DFT results

Calculations on the (1 0 0) surface of strontium zinc germanide SrZn$_2$Ge$_2$ [P4/nmm, tetragonal] (thickness t = 8.7 Å) with DFT-r2SCAN yield a DOS near E$_F$ (about ±0.2 eV) of 0.302 states/eV per atom. With DFT-HSE06, we obtain for the (10-10) surface of Mo-Zn compound Mo$_2$Zn [P-3m1, trigonal] (thickness t = 15.3 Å) a DOS near E$_F$ (about ±0.2 eV) of 0.483 states/eV per atom.